Simulation summary

Calculations on La$_2$CoSiO$_6$ (No. 123) with PBEsol (remark: doubtful) yield a maximum local spin moment of 1.418 Bohr magnetons.
With PBE, we obtain for VSnO4 (Pnc2) a maximum local spin moment of 0.982 Bohr magnetons.
With PBE+U, we obtain for MgGdPtIn$_3$ (No. 51) a maximum local spin moment of 6.980 Bohr magnetons.
With r2SCAN, we obtain for HgNi$_2$P$_2$O$_8$ (No. 70) a maximum local spin moment of 1.700 Bohr magnetons.
Calculations on B2 MnAu (-1.5% equibiaxial strain in (111)) with AM05 (remark: doubtful: differences from other cells or methods may come from unequal k-meshes, smearings or other settings) yield a maximum local spin moment of 3.846 Bohr magnetons. Experiment gives unstrained MnAu (body-centred tetragonal, c/a < 1, P4/mmm) an ordered moment of 4.2 μB (for Mn).
With HSE06, we obtain for KNiP$_3$O$_9$ (No. 146) a maximum local spin moment of 1.779 Bohr magnetons.
With PBE+U, we obtain for BaB$_2$VO$_6$ (No. 148) a maximum local spin moment of 1.030 Bohr magnetons.
With RPBE+U, we obtain for SrCu$_2$B$_2$O$_6$ (No. 140) (remark: not the ground state; doubtful) a maximum local spin moment of 0.720 Bohr magnetons.
With r2SCAN, we obtain for a 2D form of MnFeBr$_4$ (in-plane uniaxial ε = +4%, ⊥ shortest lattice translation) a maximum local spin moment of 4.475 Bohr magnetons.
Calculations on Sr$_2$ZrMnO$_6$ (No. 123) with PW91 (remark: not the ground state) yield a maximum local spin moment of 2.817 Bohr magnetons.
Calculations on CoZn$_2$O$_3$ (No. 8) with r2SCAN yield a maximum local spin moment of 2.546 Bohr magnetons.
Calculations on CaCrCl$_5$ (No. 15) (ferromagnetic (001) sheets with alternating magnetization) with RPBE+U yield a maximum local spin moment of 3.035 Bohr magnetons.